We ran harmonic transition-state theory on rev-vdW-DF2 on the reaction Ru(acac)2(CO)2* + O* → Ru(acac)(CO)2* + CH3C(O)2CHC(CH3)O* on Ru(10-11) (acac: acetylacetonate) (remark: this method missed its lab check on barriers; the saddle is only one stage's, and another may be higher; the barrier may be far too high, as the path may not begin at the reactant's lowest pose; DFT didn't follow the whole path) and found that its log₁₀(k1/s⁻¹), forward step, per site with θ = 1 for each adsorbed reactant, T = 200 °C is -8.1, its log₁₀(k1/s⁻¹), forward step, per site with θ = 1 for each adsorbed reactant, T = 300 °C is -4.5, its log₁₀(k1/s⁻¹), forward step, per site with θ = 1 for each adsorbed reactant, T = 400 °C is -2.0 and its common logarithm of the rate constant of the back reaction in s⁻¹ per site, at 300 °C and unit coverages is -6.2.